DFT results

AlMoTi₂ (space group No. 51), (001)-oriented surface, slab: large; r²SCAN; ΔE_Cl* (r2SCAN): -2.18 eV; adsorption energy of OH calculated with the r²SCAN functional: -1.88 eV; ΔE(Cl*) − ΔE(OH*) computed with r2SCAN: -0.29 eV
B2 cobalt aluminide (space group No. 221), (110)-oriented surface, slab: large; r²SCAN; ΔE_Cl* (r2SCAN): -1.41 eV
Bi₂₆InMg₃₂ (space group No. 162), (0001)-oriented surface, slab: large; r²SCAN; ΔE_Cl* (r2SCAN): -1.25 eV
Be₃Cu₂Mg (space group No. 191), (101̄0)-oriented surface, slab: large; r²SCAN; ΔE_Cl* (r2SCAN): -2.36 eV; adsorption energy of OH calculated with the r²SCAN functional: -2.15 eV; ΔE(Cl*) − ΔE(OH*) computed with r2SCAN: -0.21 eV
Cu₃Mg₄Si₂ (space group No. 149), (0001)-oriented surface, slab: large; r²SCAN; ΔE_Cl* (r2SCAN): -1.96 eV; adsorption energy of OH calculated with the r²SCAN functional: -2.02 eV; ΔE(Cl*) − ΔE(OH*) computed with r2SCAN: 0.06 eV
CuBe3 (space group R3m), slab: large; r²SCAN; ΔE_Cl* (r2SCAN): -1.97 eV; adsorption energy of OH calculated with the r²SCAN functional: -2.40 eV; ΔE(Cl*) − ΔE(OH*) computed with r2SCAN: 0.43 eV
Cr₂V (space group No. 139), (110)-oriented surface, slab: large; r²SCAN; ΔE_Cl* (r2SCAN): -2.55 eV; adsorption energy of OH calculated with the r²SCAN functional: -2.03 eV; ΔE(Cl*) − ΔE(OH*) computed with r2SCAN: -0.52 eV
C16 copper dialuminide, (110)-oriented surface, slab: large; r²SCAN; ΔE_Cl* (r2SCAN): -1.63 eV; adsorption energy of OH calculated with the r²SCAN functional: -1.68 eV; ΔE(Cl*) − ΔE(OH*) computed with r2SCAN: 0.06 eV
Zn2Al (space group I4/mmm), (103) surface, slab: large; r²SCAN; ΔE_Cl* (r2SCAN): -1.28 eV; adsorption energy of OH calculated with the r²SCAN functional: -1.16 eV; ΔE(Cl*) − ΔE(OH*) computed with r2SCAN: -0.12 eV
titanium monosulfide (space group No. 187), (112̄0)-oriented surface, slab: large; r²SCAN; ΔE_Cl* (r2SCAN): -2.70 eV; adsorption energy of OH calculated with the r²SCAN functional: -2.39 eV; ΔE(Cl*) − ΔE(OH*) computed with r2SCAN: -0.31 eV
Al₂Zn (space group No. 164), (0001)-oriented surface; r²SCAN; ΔE_Cl* (r2SCAN): -0.90 eV
CuBiS (space group No. 1); r²SCAN (remark: −0.66 eV and −1.25 eV on other faces); ΔE_Cl* (r2SCAN): -0.64 eV
Ti₅S₈ (space group No. 12), (001)-oriented surface, slab: large; r²SCAN; ΔE_Cl* (r2SCAN): -2.33 eV; adsorption energy of OH calculated with the r²SCAN functional: -1.96 eV; ΔE(Cl*) − ΔE(OH*) computed with r2SCAN: -0.37 eV
AlCu₂ (space group No. 63), (010)-oriented surface, slab: large; r²SCAN; ΔE_Cl* (r2SCAN): -1.14 eV
BeReTi₂ (space group No. 51), (001)-oriented surface, slab: large; r²SCAN; ΔE_Cl* (r2SCAN): -2.72 eV; adsorption energy of OH calculated with the r²SCAN functional: -2.49 eV; ΔE(Cl*) − ΔE(OH*) computed with r2SCAN: -0.23 eV
Be₈Cu₃Si (space group No. 156), (0001)-oriented surface, slab: large; r²SCAN; ΔE_Cl* (r2SCAN): -1.90 eV; adsorption energy of OH calculated with the r²SCAN functional: -2.25 eV; ΔE(Cl*) − ΔE(OH*) computed with r2SCAN: 0.35 eV
NbMnMg₄N₆ (space group No. 5), (101̄)-oriented surface, slab: large; r²SCAN; ΔE_Cl* (r2SCAN): -0.68 eV
Nb₂TaGe₆ (space group No. 21), slab: large; r²SCAN (remark: −2.11 eV on another face); ΔE_Cl* (r2SCAN): -1.85 eV
In₄Mg₃ (space group No. 65), (010)-oriented surface, slab: large; r²SCAN; ΔE_Cl* (r2SCAN): -0.84 eV
AlReTi₂ (space group No. 225), (110)-oriented surface, slab: large; r²SCAN; ΔE_Cl* (r2SCAN): -2.45 eV; adsorption energy of OH calculated with the r²SCAN functional: -2.15 eV; ΔE(Cl*) − ΔE(OH*) computed with r2SCAN: -0.30 eV
Ni2GeSi (space group P21/m); r²SCAN (remark: −1.04 eV on another face); ΔE_Cl* (r2SCAN): -1.55 eV